First-principles data

Formula & System & Functional & Remark & Result \\
\hline
heavily Mn-doped Si$_{3}$Ge (P-4m2) with 6.25% substitution on the Ge sublattice (7.5×10²⁰ cm⁻³) & ordered alloy, periodic dopants in charge state q = 0, undoped lattice parameters from r2SCAN, w/o SOC & r2SCAN & not checked against measurements & doping-induced conduction band edge shift (aligned at the host cores) 0.051 eV; CBM spectral weight 66 %; fraction of the conduction band edge state on manganese 14 %; CBM spin splitting (minority − majority) -0.148 eV \\
Zn$_{2}$SnO$_{4}$ (P$_{4122}$) with 12.5% of the Zn sites occupied by Ga (3.1×10²¹ cm⁻³) & ordered array of neutral impurities, 6 nearest-neighbor O, pure host's r2SCAN lattice, local symmetry 2, spin-orbit coupling neglected & LAK on r²SCAN geometries & not checked against measurements; another form is close in energy, and other methods may prefer it & doping-induced conduction band edge shift (aligned at the host cores) -0.252 eV; CBM spectral weight 98 %; fraction of the conduction band edge state on gallium 5.4 % \\
AlAs (F-43m) with Cd replacing 1.56% of the Al atoms (3.4×10²⁰ cm⁻³) & non-SOC calculation, ordered array of neutral impurities, host at its undoped r2SCAN lattice constants & LAK on r²SCAN geometries & not checked against measurements; its carriers are neither clearly free nor bound & doping-induced conduction band edge shift (aligned at the host cores) 0.025 eV; CBM spectral weight 99 %; fraction of the conduction band edge state on cadmium 0.6 % \\
4H-SiC:Mg (P63mc, [Mg] = 1.3×10²¹ cm⁻³, 2.78% of Si sites) & ordered array of neutral impurities on quasi-cubic (k) sites, 4 nearest-neighbor C, pure host's r2SCAN lattice, local symmetry 3m, spin-orbit coupling neglected & r2SCAN & not checked against measurements; another form is close in energy, and other methods may prefer it & doping-induced conduction band edge shift (aligned at the host cores) 0.060 eV; CBM spectral weight 98 %; fraction of the conduction band edge state on magnesium 0.5 %; CBM spin splitting (minority − majority) 0.009 eV \\
BN in the cubic F-43m structure with 3.12% of the B atoms replaced by Mg (2.7×10²¹ cm⁻³) & non-SOC calculation, ordered array of neutral impurities, host at its undoped r2SCAN lattice constants & TASK on r²SCAN geometries & not checked against measurements; its carriers are neither clearly free nor bound & doping-induced conduction band edge shift (aligned at the host cores) 0.052 eV; CBM spectral weight 97 %; fraction of the conduction band edge state on magnesium 1.8 %; CBM spin splitting (minority − majority) 0.002 eV \\
hexagonal 2H-MoTe$_{2}$ (P63/mmc) with Te sites 1% occupied by N (2.6×10²⁰ dopants/cm³) & neutral dopants periodically arranged in the layered bulk, cell fixed to the undoped r2SCAN+rVV10 one, spin-orbit interaction omitted & TASK on r²SCAN+rVV10 geometries & not checked against measurements; its carriers are neither clearly free nor bound & doping-induced conduction band edge shift (aligned at the host cores) 0.024 eV; CBM spectral weight 88 %; fraction of the conduction band edge state on nitrogen 0.1 %; CBM spin splitting (minority − majority) 0.016 eV \\